We ran PET-MAD-S 1.6+D3(BJ) (machine-learned potential) on ordered Cu₂Cd₀.₅Hg₀.₅SnTe₄ (Amm2, no. 38) and found that its mean atomic volume is 30 Å³/atom.

We ran r2SCAN on Al₂GaIn₃As₂Sb₄ (P1, no. 1) and found that its mean atomic volume is 30 Å³/atom.

We ran SOGGA on ordered ZrSe₀.₇₅S₀.₂₅ (I4mm, no. 107) and found that its mean atomic volume is 19 Å³/atom.

When the Nb-Ta-Al-Mo compound Nb₈Ta₃AlMo₄ (Pm3̄m, no. 221) is calculated with r2SCAN, the mean atomic volume is 17 Å³/atom.